r²SCAN+rVV10 predicts that Cs2YSe6 (R-3, No. 148) has a maximum atomic magnetic moment μ_max of 0.08 μB, a magnetization of 0.04 T, a magnitude of the spin polarization at the Fermi level of 76 % and an energy of the lowest non-ferromagnetic order relative to the ferromagnetic state of 4.3 meV per magnetic atom.
r²SCAN+rVV10 gives LuCoC (P42/mmc, No. 131) a maximum atomic magnetic moment μ_max of 1.40 μB, a magnetization of 0.05 T, a magnitude of the spin polarization at the Fermi level of 41 % and an energy of the lowest non-ferromagnetic order relative to the ferromagnetic state of -43.7 meV per magnetic atom.
r²SCAN+U gives KSrCo2O4 (I-4, No. 82) a maximum atomic magnetic moment μ_max of 2.78 μB, a magnetization of 0.10 T and an energy of the lowest non-ferromagnetic order relative to the ferromagnetic state of -66 meV per magnetic atom.
r²SCAN+U gives Li2CoF4 (I4/mmm) a maximum atomic magnetic moment μ_max of 2.61 μB, a magnetization of 0.00 T and an energy of the lowest non-ferromagnetic order relative to the ferromagnetic state of -39.2 meV per magnetic atom.
DFT-r2SCAN gives LuMnCoB2 (I-4m2, No. 119) (remark: the magnetic order is undecided) a maximum atomic magnetic moment μ_max of 2.42 μB, a magnetization of 0.00 T, a magnitude of the spin polarization at the Fermi level of 0.0 % and an energy of the lowest non-ferromagnetic order relative to the ferromagnetic state of -3 meV per magnetic atom.
DFT-r2SCAN gives L12 Pd3Au (remark: the magnetic order is undecided) a maximum atomic magnetic moment μ_max of 0.25 μB, a magnetization of 0.14 T, a magnitude of the spin polarization at the Fermi level of 34 % and an energy of the lowest non-ferromagnetic order relative to the ferromagnetic state of 3 meV per magnetic atom.
DFT-r2SCAN gives AlCr3N4 (Pm-3m, No. 221) a maximum atomic magnetic moment μ_max of 2.37 μB, a magnetization of 0.00 T and an energy of the lowest non-ferromagnetic order relative to the ferromagnetic state of -215 meV per magnetic atom.
DFT-r2SCAN predicts that Co4BeGaSi2 (R-3m) (remark: the magnetic order is undecided) has a maximum atomic magnetic moment μ_max of 0.72 μB, a magnetization of 0.26 T, a magnitude of the spin polarization at the Fermi level of 44 % and an energy of the lowest non-ferromagnetic order relative to the ferromagnetic state of 0.1 meV per magnetic atom.
r²SCAN+rVV10 gives fluorite-type EuCl2 a maximum atomic magnetic moment μ_max of 6.90 μB, a magnetization of 1.00 T and an energy of the lowest non-ferromagnetic order relative to the ferromagnetic state of 2 meV per magnetic atom.
DFT-r2SCAN predicts that Fe2Be (I4/mmm, No. 139) has a maximum atomic magnetic moment μ_max of 2.56 μB, a magnetization of 1.78 T, a magnitude of the spin polarization at the Fermi level of 48 % and an energy of the lowest non-ferromagnetic order relative to the ferromagnetic state of 103 meV per magnetic atom.
DFT-r2SCAN predicts that CeRhSn (P-62m) (remark: the magnetic order is undecided) has a maximum atomic magnetic moment μ_max of 0.74 μB, a magnetization of 0.00 T, a magnitude of the spin polarization at the Fermi level of 0.0 % and an energy of the lowest non-ferromagnetic order relative to the ferromagnetic state of -1 meV per magnetic atom.
DFT-r2SCAN gives Fe2RhPd (I4/mmm, No. 139) a maximum atomic magnetic moment μ_max of 3.39 μB, a magnetization of 0.00 T, a magnitude of the spin polarization at the Fermi level of 0.0 % and an energy of the lowest non-ferromagnetic order relative to the ferromagnetic state of -43 meV per magnetic atom.